BaBi2O4 (space group C2/m) by r2SCAN+rVV10 => field gradient Vzz (Ba) 9.50 ×10²¹ V/m², field gradient's asymmetry (Ba) 0.93, quadrupole coupling size (Ba) 54.2 MHz, highest NQR line (Ba) 30.8 MHz